According to TASK on r2SCAN+rVV10 geometries, 2H-phase MoTe₂ (P63/mmc) with 1.56% P-for-Te substitution (dopant concentration 4.1×10²⁰ cm⁻³) (bulk layered host at its undoped r2SCAN+rVV10 lattice constants, regularly spaced neutral dopants, without spin-orbit effects) (remark: not checked against measurements) has a calculated energy gap of the pure host crystal of 1.085 eV.

According to LAK on r2SCAN geometries, cubic BN (F-43m) with a 1.56% S fraction on the N sublattice (1.3×10²¹ cm⁻³) (non-SOC calculation, ordered array of neutral impurities, host at its undoped r2SCAN lattice constants) (remark: not checked against measurements) has a calculated energy gap of the pure host crystal of 5.527 eV.

At the TASK on r2SCAN+rVV10 geometries level, 2H-phase MoSe₂ (P63/mmc) with 1% Te-for-Se substitution (dopant concentration 3.2×10²⁰ cm⁻³) (bulk layered host at its undoped r2SCAN+rVV10 lattice constants, regularly spaced neutral dopants, without spin-orbit effects) (remark: not checked against measurements) shows a calculated energy gap of the pure host crystal of 1.223 eV and a calculated minimum filled-to-empty band gap E_gap of the doped material across the Brillouin-zone sampling points of 1.213 eV.

At the LAK on r2SCAN geometries level, Hf-doped InGaZnO₄ (R3m, 4% of Zn sites, 4.9×10²⁰ cm⁻³) (layered Ga/Zn ordering, periodically repeated neutral impurities, r2SCAN lattice of the pure host crystal, spin-orbit coupling not included) (remark: not checked against measurements) shows a calculated energy gap of the pure host crystal of 1.980 eV.

At the r2SCAN meta-GGA level, Hf_Ge-doped rutile-type GeO₂ (P42/mnm) at 4.17% Ge-site occupancy (1.5×10^21 cm^-3) (non-SOC calculation, ordered array of neutral impurities, host at its undoped r2SCAN lattice constants) (remark: not checked against measurements) shows a calculated energy gap of the pure host crystal of 2.453 eV and a calculated minimum filled-to-empty band gap E_gap of the doped material across the Brillouin-zone sampling points of 2.675 eV.

At the HSE06 on r2SCAN geometries level, cubic BN (F-43m) with a 1.56% C fraction on the N sublattice (1.3×10²¹ cm⁻³) (neutral dopant in a 3m configuration, repeated periodically, cell clamped at the dopant-free r2SCAN lattice, SO coupling ignored) (remark: not checked against measurements) shows a calculated energy gap of the pure host crystal of 5.786 eV.

According to TASK on r2SCAN+rVV10 geometries, γ-InSe (R3m) with Sn on 6.25% of the In sites (1.1×10²¹ cm⁻³) (bulk layered crystal, periodic array of neutral dopants, site beside 3 Se and 1 In (in its layer's upper half, along z), at the undoped r2SCAN+rVV10 lattice, site symmetry 3m, no spin-orbit coupling) (remark: not checked against measurements) has a calculated energy gap of the pure host crystal of 1.485 eV.

According to TASK on r2SCAN geometries, Si3Ge (P-4m2) with Bi on 1.04% of the Si sites (3.8×10²⁰ cm⁻³) (ordered alloy, periodic array of neutral dopants, site beside 2 Si and 2 Ge, at the undoped r2SCAN lattice, site symmetry mm2, no spin-orbit coupling) (remark: not checked against measurements) has a calculated energy gap of the pure host crystal of 0.757 eV.

According to LAK on r2SCAN geometries, indium-doped α-Ga₂O₃ (R-3c), 3.12% Ga-site substitution, 1.3×10²¹ cm⁻³ (non-SOC calculation, ordered array of neutral impurities, host at its undoped r2SCAN lattice constants) (remark: not checked against measurements) has a calculated energy gap of the pure host crystal of 3.834 eV and a calculated minimum filled-to-empty band gap E_gap of the doped material across the Brillouin-zone sampling points of 3.824 eV.